With RPBE//r2SCAN+rVV10, we obtain for the reaction InCl(g) → InCl* (adsorption of a growth species) on clean GaAs(001)-c(4×4)α (1.28 nm² cell) (remark: not checked against measurements; includes a rearrangement of the surface) a ΔE_ads (negative when energetically favorable) of -0.79 eV.
Calculations on the reaction InCH3(g) → InCH3* (adsorption of a growth species) on H-terminated InN(0001)-(2×2) with N adatoms (1.30 nm² surface cell) with r2SCAN+rVV10 (remark: not checked against measurements; a bond of the slab itself opens) yield a ΔE_ads (negative when energetically favorable) of -2.14 eV.
With r2SCAN+rVV10, we obtain for one Xe atom on free-standing monolayer h-BN with a 16-atom hole (four rings, fused as in pyrene) whose 10 rim atoms each carry one H (relaxed defect with distinct sides, one designated upper) (remark: r2SCAN+rVV10 missed its lab check on the few such cases measured) an E_ads in the upper-side physisorption well (negative = bound) of -0.179 eV and a penetration barrier from the upper-side physisorption minimum of 0.043 eV.
Calculations on an isolated CH4 molecule on unsupported graphene perforated by a one-ring, six-atom pore with r2SCAN+rVV10 (remark: r2SCAN+rVV10 missed its lab check on the few such cases measured; the molecule can also react with the sheet) yield an adsorption energy E_ads in the physisorbed state (negative when bound) of -0.143 eV.
With HSE06-D3(BJ)//r2SCAN+rVV10, we obtain for the reaction GaCH3(g) → GaCH3* (adsorption of a growth species) on clean Si(111)-(2×2) adatom reconstruction (1.54 nm² surface cell) (remark: not checked against measurements; includes a rearrangement of the surface) a ΔE_ads (negative when energetically favorable) of -2.50 eV.
Calculations on one argon atom on suspended monolayer 1H-MoSe2 with a single top-side selenium vacancy with r2SCAN+rVV10 (remark: r2SCAN+rVV10 missed its lab check on the few such cases measured) yield an E_ads in the upper-side physisorption well (negative = bound) of -0.152 eV and an adsorption energy (in its physisorption well on the way out below, negative if bound) of -0.089 eV.
With rev-vdW-DF2 on r2SCAN+rVV10 geometries, we obtain for one H2 molecule on pristine freestanding 1L 1H-MoS2 (remark: r2SCAN+rVV10 missed its lab check on the few such cases measured) an adsorption energy E_ads in the physisorbed state (negative when bound) of -0.047 eV.
Calculations on the B adatom on the Si-terminated PtSi(011) surface (axis convention b < a < c, θ(B) = 1.3 nm⁻², most favourable site) with r2SCAN+rVV10 on rescaled rev-vdW-DF2 geometries (remark: the same calculation in rev-vdW-DF2 missed its lab check on pure metals; metastable, as a structure with a displaced host atom lies lower) yield a B adsorbate formation energy relative to BH3(g) less 3/2 H2(g) (negative means exothermic) of 0.34 eV.
Calculations on one He atom on free-standing graphene with a divacancy whose 4 rim atoms each carry one H with rev-vdW-DF2 on r2SCAN+rVV10 geometries (remark: r2SCAN+rVV10 missed its lab check on the few such cases measured) yield an adsorption energy E_ads in the physisorbed state (negative when bound) of -0.026 eV.
With r2SCAN+rVV10 on rescaled rev-vdW-DF2 geometries, we obtain for atomic F on the Si-terminated hexagonal MoSi2(10-11) surface (1.4 F atoms/nm², most stable site) (remark: the same calculation in rev-vdW-DF2 missed its lab check on pure metals) a reaction energy of HF(g) → F* + ½ H2(g), negative if exothermic of -1.34 eV.
With RPBE on rescaled rev-vdW-DF2 geometries, we obtain for atomic S on the stepped Mo(321) surface (1.8 S atoms/nm², most stable site) (remark: the same calculation in rev-vdW-DF2 missed its lab check on pure metals) an adsorption energy of S relative to H2S(g) − H2(g) (negative = exothermic) of -2.38 eV.
Calculations on S* on Ni/Si-terminated NiSi(010) (axis convention b < a < c, θ(S) = 1.7 nm⁻², most favourable site) with BEEF-vdW on rescaled rev-vdW-DF2 geometries (remark: the same calculation in rev-vdW-DF2 missed its lab check on pure metals) yield an adsorption energy of S relative to H2S(g) − H2(g) (negative = exothermic) of -1.77 eV.